r2SCAN+U gives Bi3FeO7 [P21] a nearest-neighbour Fe–O distance of 1.91 angstrom and a nearest-neighbour Bi–O distance of 2.08 angstrom.

r2SCAN predicts that SrRuO4 [I41/a] has a nearest-neighbour Ru–O distance of 1.77 angstrom and a nearest-neighbour Sr–O distance of 2.59 angstrom.

r2SCAN gives monoclinic Sc3SiSe2 [#15] a nearest-neighbour Sc–Si distance of 2.66 angstrom and a nearest-neighbour Sc–Se distance of 2.73 angstrom.

r2SCAN predicts that orthorhombic Ce3B2N4 [#71] has a nearest-neighbour B–N distance of 1.48 angstrom and a nearest-neighbour Ce–N distance of 2.43 angstrom.

r2SCAN gives orthorhombic Zn2NiO4 [#74] a nearest-neighbour Ni–O distance of 1.86 angstrom and a nearest-neighbour Zn–O distance of 1.92 angstrom.

r2SCAN predicts that orthorhombic Hf3BN2 [#71] has a nearest-neighbour Hf–B distance of 2.30 angstrom and a nearest-neighbour Hf–N distance of 2.30 angstrom.

r2SCAN+rVV10 gives SnTaSe4 [C2/c] a nearest-neighbour Ta–Se distance of 2.42 angstrom and a nearest-neighbour Sn–Se distance of 2.68 angstrom.

r2SCAN predicts that orthorhombic BaTi4O9 [#59] has a nearest-neighbour Ti–O distance of 1.75 angstrom and a nearest-neighbour Ba–O distance of 2.84 angstrom.

r2SCAN predicts that tetragonal GeS2 [#122] has a nearest-neighbour Ge–S distance of 2.23 angstrom.

r2SCAN gives monoclinic Ti(SeO3)2 [#14] a nearest-neighbour Se–O distance of 1.69 angstrom and a nearest-neighbour Ti–O distance of 1.92 angstrom.

r2SCAN+rVV10 gives rhombohedral K8At5Br3 [#166] a nearest-neighbour K–Br distance of 3.36 angstrom and a nearest-neighbour K–At distance of 3.48 angstrom.

r2SCAN+rVV10 predicts that monoclinic NaPbYO3 [#11] has a nearest-neighbour Y–O distance of 2.25 angstrom, a nearest-neighbour Pb–O distance of 2.27 angstrom and a nearest-neighbour Na–O distance of 2.40 angstrom.